α-cristobalite SiO2(101) with 4.9 single silanols per nm², reaction O-Cu(hfac)* + H2 → O-CuH* + Hhfac (co-reactant's ligand exchange; following O-H* + Cu(hfac)2 → O-Cu(hfac)* + Hhfac; the grafted Cu is bonded to one O of the surface), 1.63 nm² cell
functional: ωB97M-V//r²SCAN+rVV10
remark: r2SCAN+rVV10 missed its lab check on barriers
activation barrier relative to the adsorbed state: 1.31 eV
E$_{TS}$ − E(separated reactants): 1.06 eV
ΔE‡_rev (adsorbed products): 0.10 eV
overall energy barrier including desorption (largest rise from any state to a later one): 1.67 eV